Computed values

an independent-particle absorption spectrum (r2SCAN+rVV10, shifted to HSE06's gap) predicts that chalcopyrite silver aluminium telluride has a limiting solar efficiency of a film 100 nm thick of 9.3 %, a birefringence at 589 nm of 0.025, a refractive index at 589 nm of 3.06 and a calculated height of the onset of absorption above the band gap of 0.18 eV.